## Be3ZnAt8 (space group C2)
r²SCAN+D3(BJ) results
calculated density: 6.391 g cm⁻³
mean nearest-neighbour distance: 2.543 angstrom
a-axis lattice constant: 8.887 angstrom
b-axis length: 11.65 angstrom
length of lattice vector c: 8.896 angstrom
interaxial angle β in the conventional cell: 90.85 deg

## rhombohedral CdMg3S3Se (space group R3m)
r²SCAN results
calculated density: 3.089 g cm⁻³
mean nearest-neighbour distance: 2.478 angstrom
a-axis lattice constant: 4.092 angstrom
length of lattice vector c: 40.09 angstrom
average distance from the Mg site to its 4 nearest neighbors: 2.497 angstrom

## cubic CCu6Mg2 (space group Fm-3m)
r²SCAN results
calculated density: 6.613 g cm⁻³
mean nearest-neighbour distance: 2.130 angstrom
a-axis lattice constant: 7.628 angstrom
average distance from the Cu site to the atoms in its nearest-neighbour shell: 1.968 angstrom

## cubic Ba3GeS5 (space group P-43m)
r²SCAN results
calculated density: 3.683 g cm⁻³
mean nearest-neighbour distance: 2.647 angstrom
a-axis lattice constant: 6.625 angstrom
average distance between each S atom and its closest neighbour: 2.432 angstrom
lab value: Ba3GeS5 (orthorhombic, Pnma): density 4.329 g/cm³ (single crystal, calculated from lattice parameters, X-ray)

## Ti6Zn2AlIn3 (space group I4mm)
r²SCAN results
calculated density: 6.349 g cm⁻³
mean nearest-neighbour distance: 2.824 angstrom
a-axis lattice constant: 4.115 angstrom
length of lattice vector c: 24.39 angstrom
mean bond length at the Al site for 12-fold coordination: 2.907 angstrom
mean bond length at the In site for 12-fold coordination: 2.960 angstrom

## Rb2AcYS4 (space group P2/m)
r²SCAN results
calculated density: 4.216 g cm⁻³
mean nearest-neighbour distance: 2.972 angstrom
a-axis lattice constant: 7.400 angstrom
b-axis length: 4.262 angstrom
length of lattice vector c: 8.063 angstrom
interaxial angle β in the conventional cell: 107.7 deg

## orthorhombic Cu3La2Ni (space group Pmm2)
r²SCAN results
calculated density: 7.217 g cm⁻³
mean nearest-neighbour distance: 2.645 angstrom
a-axis lattice constant: 3.887 angstrom
b-axis length: 4.267 angstrom
length of lattice vector c: 7.313 angstrom
average distance from the Cu site to its 3 nearest neighbors: 2.455 angstrom

## CaNiLiGa (space group R3m)
r²SCAN results
calculated density: 3.892 g cm⁻³
mean nearest-neighbour distance: 2.577 angstrom
a-axis lattice constant: 4.209 angstrom
length of lattice vector c: 14.63 angstrom
average distance from the Ca site to its 11 nearest neighbors: 3.105 angstrom

## tetragonal AsO5Ta (space group P4/nmm)
HSE06 results
calculated density: 6.226 g cm⁻³
mean nearest-neighbour distance: 1.712 angstrom
a-axis lattice constant: 6.714 angstrom
length of lattice vector c: 3.974 angstrom
average distance from the As site to its 4 nearest neighbors: 1.668 angstrom

## orthorhombic CrFe6Mo2Si3 (space group Immm)
PBEsol results
calculated density: 8.109 g cm⁻³
mean nearest-neighbour distance: 2.425 angstrom
a-axis lattice constant: 4.067 angstrom
b-axis length: 5.479 angstrom
length of lattice vector c: 12.19 angstrom
mean bond length at the Cr site for 8-fold coordination: 2.426 angstrom

## trigonal HgSe2Zn (space group P3m1)
HSE06 results
calculated density: 6.702 g cm⁻³
mean nearest-neighbour distance: 2.541 angstrom
a-axis lattice constant: 4.187 angstrom
length of lattice vector c: 13.84 angstrom
average distance from the Se site to its 4 nearest neighbors: 2.577 angstrom

## tetragonal MgSe2 (space group I4/mcm)
HSE06 results
calculated density: 4.868 g cm⁻³
mean nearest-neighbour distance: 2.542 angstrom
a-axis lattice constant: 6.007 angstrom
length of lattice vector c: 6.891 angstrom
average distance from the Mg site to its 8 nearest neighbors: 2.892 angstrom